CO2 adsorbed on the CO-precovered (8.6 nm⁻²), Ni/Si-terminated NiSi(111) surface, 1.16 nm² of surface per periodic cell | r²SCAN+rVV10//rev-vdW-DF2 (remark: the same calculation in rev-vdW-DF2 missed its lab check on clean surfaces; the layer rearranges into a higher form than its reference, and a lower one may exist) | chemisorption or physisorption energy (negative if bound) -0.50 eV | ΔE_ads relative to the clean surface (positive = weaker adsorption) 0.57 eV
Br substituting for one Mo atom at a depth of 1.2 Å in Si-terminated hexagonal MoSi2(10-11), Br shifts off the site during geometry optimization | rev-vdW-DF2 (remark: metastable, as the impurity lies lower away from the site) | height h of Br above the top atoms of the bare surface 0.99 Å | Δr(Br) relative to the lattice site 2.33 Å | shortest Br–Si distance 2.52 Å | AIM atomic charge q_Br -0.53 e | Δr_max (host atoms) 0.60 Å
the aqueous cleavage of the Si-N bond of SiF3-NHSiH3 (a cluster model of silicon nitride) by water (helped by H2SO4), 3 further explicit waters, etchant at 1 mol/L, its parts already together, associative path | LC-ωPBE-D3(BJ)/SMD//B3LYP-D4 (remark: this method missed its lab check; rough, as its top isn't a saddle; ωB97M-V's Si-N barriers are far below those from measured etch rates) | Gibbs free energy barrier at 25 °C (largest rise from the reactants or any preceding minimum, including off-path minima) 51.7 kJ mol⁻¹
a-In–Ga–Zn–O with cation ratio In:Ga:Zn = 1:3:6, Ga atom (neighbours O at 1.83, 1.83, 1.85 and 1.93 Å; nearest metal Ga at 3.01 Å; 2.48 Å from the defect) at interstitial H (charge +1; as a hydroxyl; nearest metals Ga at 2.4 Å, Ga at 2.5 Å, Zn at 2.8 Å, In at 3.4 Å and Zn at 3.5 Å) | LAK on r²SCAN geometries (remark: such values missed their lab check; a learned potential made the glass) | ⁷¹Ga quadrupolar coupling constant C_Q 19.2 MHz | quadrupolar asymmetry 0.55